First-principles data

Calculations on InAlP2 (Pna21) with HSEsol yield a magnetic moment of 0.00 μ_B/atom.
Calculations on ScSiTe₃ (P1̄, triclinic) with r2SCAN+rVV10 yield a magnetic moment of 0.00 μ_B/atom.
With HSE06+D3, we obtain for CuI₂In (I4̄2d, tetragonal) a magnetic moment of 0.00 μ_B/atom.
Calculations on Ga₂Li₄MgO₈Sn (C2/m, monoclinic) with r²SCAN yield a magnetic moment of 0.00 μ_B/atom.
Calculations on AuB₆Na₅Nd₄O₁₈ (Cm, monoclinic) with r²SCAN (remark: 4f moments left out) yield a magnetic moment of 0.00 μ_B/atom.
Calculations on ordered AlGe₀.₅Si₀.₅AsO₆ (Cmm2, orthorhombic) with r²SCAN yield a magnetic moment of 0.00 μ_B/atom.
With r²SCAN, we obtain for ThNi3 (P63/mmc) a magnetic moment of 0.00 μ_B/atom.
With r²SCAN, we obtain for Ti3O4 (Cmmm) a magnetic moment of 0.00 μ_B/atom.
With r2SCAN+rVV10, we obtain for Ge₆NaNb₆Sb₆ (Amm2, orthorhombic) a magnetic moment of 0.00 μ_B/atom.
With r²SCAN, we obtain for barite-type strontium fluoroberyllate a magnetic moment of 0.00 μ_B/atom.
Calculations on Zr8Ge2C7 (P-3m1) with r²SCAN yield a magnetic moment of 0.00 μ_B/atom.
Calculations on ordered Ba₀.₅Sr₀.₅Sc₄Ru₃Sb (P4mm, tetragonal) with r²SCAN yield a magnetic moment of 0.00 μ_B/atom.